Simulation summary

Within CHGNet 0.3.0 (machine-learned potential), Rh$_{3}$NiAl$_{6}$ (Amm2) is found to have a volume per atom of 13.7 Å³ per atom.

Within r²SCAN, Sb$_{4}$Te$_{3}$ (R-3m) (+5.4% [11-20]/[0001] shear strain) is found to have a mean nearest-neighbour distance of 2.998 Å, a minimum first-shell distance around Sb of 2.918 Å and a largest Sb–ligand distance in the first coordination shell of 3.184 Å.

Within PBEsol, Ca$_{2}$AuP (R3m) is found to have a volume per atom of 25.9 Å³ per atom.

UNi$_{4}$Al (F-43m) ((001)-plane biaxial strain: +3%) was studied in PBEsol, where its volume per atom equals 13.4 Å³ per atom.

Within rev-vdW-DF2, ZrTeHI (R3m) (remark: without LO-TO splitting) is found to have an ω$_{max}$(Γ) of 920 cm⁻¹.

Within HSE06, Sr$_{2}$TiO$_{3}$F$_{2}$ (P4/nmm) is found to have a volume per atom of 14.1 Å³ per atom.

BaMoS4 (I41/a) (+1.6% biaxial strain in the (001) plane) was studied in HSE06, where its computed direct gap E$_{g}$,dir equals 2.012 eV, its strain energy per atom equals 1.815 meV/atom and its half-trace of the in-plane stress tensor (compression negative) equals 0.684 GPa.

Within r²SCAN+rVV10, alpha-KrF$_{2}$ (P = 2 GPa) (remark: doubtful) is found to have a hole effective mass (harmonic mean over directions) of 2.203 m_0.

ZnAl2S2TeSe (P1) (on the lattice of ZnGa2S2TeSe) was studied in PBEsol, where its energy at which optical absorption first reaches 10 per micrometre equals 2.997 eV, its reflectance at 589 nm equals 24.71 %, its real refractive index (589 nm) equals 2.977, its k (589 nm) equals 0.005, its real refractive index (193 nm) equals 2.048 and its k (193 nm) equals 2.288.

Within SCAN, GaBN$_{2}$ (R3m) is found to have a m$_{e}$* of 0.43 m_0.

Within HSE06+D3, ZrAs2O6F2 (P-3m1) is found to have a volume per atom of 15.5 Å³ per atom.

Within LDA, NaLi3O4 (P-1) (P-1 order with 44% unlike pairs) (remark: doubtful: it includes the strain energy of another functional's geometry) is found to have a formation energy per atom of -1.57 eV per atom.